| Crystal | Space group | System | Method | Remark | Isotropic ²⁷Al HFCC [MHz] | Axial part b of the aluminum-27 hyperfine interaction (A∥ = A_iso + 2b) [MHz] |
|---|---|---|---|---|---|---|
| wurtzite AlN | P63mc | Ti on Al's site next to Y on Al's site, charge 0, spin 1/2, about Cs symmetry, nucleus: Al with 4 N at 1.84 to 1.91 Å, 3.22 Å from the atom with the most spin, mean of 2 alike | DD-PBE0 on HSE06 geometries | the isotropic part lacks core polarization | 1.93 | 0.65 |
| alpha-Al2O3 | R-3c | Mg on Al's site next to Si on Al's site, charge -1, spin 1/2, about C1 symmetry, nucleus: Al with 6 O at 1.83 to 2.01 Å, 3.37 Å from the atom with the most spin | PBEsol on HSE06 geometries | this charge is never the stable one; the isotropic part lacks core polarization | 31.1 | 1.19 |